Compound; Case; Theory; Mean coordination bond length ⟨Sn–O(carboxyl)⟩ [Å]; Mean bond length ⟨Sn–OH⟩ [Å]; ⟨r(Sn–OH2)⟩ [Å]; Number of hydrogen bonds accepted from the solute by outer-shell water molecules; Number of HOH···solute hydrogen bonds from the outer waters
[Sn(C2H3O2)(OH)4(H2O)]⁻(aq); "octahedral, singlet, ligand bound by 1 carboxyl O; ligand, in any protonation state: acetate"; B3LYP-D4/C-PCM with 12 explicit outer waters; 2.155; 2.053; 2.224; 5; 8